According to DFT-PBEsol, rhombohedral Sc4IrCu2Zn in R-3m has a density of states within about 0.4 eV of the Fermi level of 0.693 states/eV per atom. At the HSE12s level, monoclinic Ca2IrRhGa in C2 shows a volume of 20.4 Å³/atom. According to MACE-MPA-0 (machine-learned potential), a neutral magnesium-on-iridium antisite defect (Mg_Ir) in tetragonal MgTaIr2 in P4/mmm (32-atom cell, from the pure elements) has a formation energy of 1.48 eV. According to DFT-PBEsol, RhPd8 in I4/mmm has a density of states within about 0.4 eV of the Fermi level of 1.760 states/eV per atom. According to DFT-r2SCAN, the (11-20) facet of trigonal TlCdCrCl6 in P312 (9.7 Å film) has a surface energy of 0.27 J/m2. According to PBEsol+DMFT, rhombohedral Mn2Fe2Co in R3m has a largest lasting moment of a d shell in the paramagnet of 0.715 μB, a largest instantaneous moment of a d shell of 2.115 μB and a mass enhancement of the quasiparticles of 1.797. At the DFT-PBEsol level, tantalum substituting for niobium (Ta_Nb) (site 1 of 2) in hexagonal HfNbN2 in P-6m2 (1 in 12) shows a density of states within about 0.4 eV of the Fermi level of 0.305 states/eV per atom. At the DFT-PBEsol level, a neutral rubidium monovacancy (V_Rb) (7-fold site) in monoclinic Rb2TeSe2 in Cc (30-atom cell, from the pure elements) (remark: doubtful) shows a formation energy of 2.74 eV. At the r2SCAN+rVV10 level, the (100) facet of tetragonal TaCo4Al3 in I4/mmm (4.1 Å film) shows a work function of 4.80 eV. According to DFT-r2SCAN, monoclinic TaNb3Ni2Si4 in Cm has a formation energy of -0.75 eV/atom. According to HSE12s, trigonal Ca2PdAu3In2 in P3m1 has a density of states within about 0.4 eV of the Fermi level of 0.380 states/eV per atom. At the DFT-PBEsol level, the (001) surface of Zr2NiCu in P21/m (17.8 Å film) shows a work function of 3.18 eV. According to r2SCAN+D3(BJ), a neutral Cu interstitial in Pt2S3Se in P3m1 (36-atom cell, from the pure elements) has a formation energy of 1.17 eV. At the DFT-r2SCAN level, tetragonal CuAlTe2 in I-42d shows a lattice constant a of 6.045 Å and a lattice constant c of 11.99 Å. Experimentally, CuAlTe2 (I-42d) has a = 5.976, c = 11.8 Å (chalcopyrite, 298 K). At the DFT-HSE06 level, K substituting for Ba (9-fold site) in BaGe2 in Pnma (1 in 16) (remark: doubtful: it includes the strain energy of another functional's geometry) shows a substitution energy of 2.14 eV. According to DFT (LDA), Sn substituting for As (site 1 of 4) in In5GaAs4Sb2 in P3m1 (1 in 12) (remark: doubtful: it includes the strain energy of another functional's geometry) has a substitution energy of 1.03 eV. At the DFT-r2SCAN level, a (010)-oriented slab of Sr3PdCu (about 8 Å thick (on the ordered crystal's own axes), with Ca for the outermost Sr) shows a work function of 2.89 eV. At the DFT (LDA) level, a neutral Pd vacancy in Ba2Pd3In in R-3m (24-atom cell) shows a density of states within about 0.4 eV of the Fermi level of 0.580 states/eV per atom. At the DFT-HSE06 level, the (0001) surface of Ti2Mo5 in R-3m (6.4 Å film) (remark: doubtful: it includes the strain energy of another functional's geometry) shows a surface energy of 3.73 J/m2. According to DFT-HSE06, silicon substituting for aluminum (Si_Al) (site 1 of 3) in rhombohedral ordered In0.625Al0.375As in R3m (1 in 9) (remark: doubtful) has a net spin moment of the cell of 0.000 μB and a largest spin moment on one atom of 0.000 μB. According to r2SCAN+SOC, Ru substituting for Rh (next to 12 Rh) in Rh3Pd in P4/mmm (1 in 24) has a density of states within about 0.4 eV of the Fermi level of 1.367 states/eV per atom. At the DFT-r2SCAN level, MgSc4In3 in Pmma shows a lattice constant a of 10.27 Å, a lattice constant b of 6.539 Å and a lattice constant c of 5.323 Å. According to DFT-PBEsol, the (11-20) facet of rhombohedral LaFeO3 in R-3c (8.2 Å film) has a surface energy of 0.94 J/m2. At the r2SCAN+rVV10 level, trigonal La2PbI2 in P-3m1 shows a volume of 40.6 Å³/atom. According to WC, sulfur substituting for oxygen (S_O) in reidite (ZrSiO4) (1 in 16) (remark: doubtful: it includes the strain energy of another functional's geometry) has a substitution energy of 5.25 eV. At the optPBE-vdW level, MgBeCd4Zn2Te8 in Cm (remark: doubtful: it includes the strain energy of another functional's geometry) shows an energy of mixing from MgCd2ZnTe4 and BeCd2ZnTe4 in the P3m1 structure of -3.537 meV/atom. At the DFT-PBEsol level, a (100)-oriented slab of Mg3Hf2TiN6 (about 13 Å thick (on the ordered crystal's own axes), with Ca for the outermost Mg) shows a mean distance to the nearest neighbour of 2.117 Å, a height between the outermost atoms of 11.52 Å and a distance from a replaced site to the nearest atom of the rest of the film of 2.301 Å. According to DFT-r2SCAN, a neutral H interstitial in Nb4VN5 in P-6m2 (40-atom cell) has a density of states within about 0.4 eV of the Fermi level of 0.135 states/eV per atom. According to DFT-PBEsol, Ta substituting for Hf in Hf2Pd9Sn in P4/mmm (1 in 4) has a substitution energy of 1.73 eV. At the PET-MAD-S 1.6 (machine-learned potential) level, orthorhombic K3F2Br in Immm shows a formation energy of -2.65 eV/atom. According to PBEsol+D3(BJ), the (110) facet of tetragonal AgZnGa in I4mm (12.2 Å film) has a density of states within about 0.2 eV of the Fermi level of 0.291 states/eV per atom. At the EAM (force field) level, tetragonal Pt4Ag5 in I4/mmm shows a volume of 15.6 Å³/atom.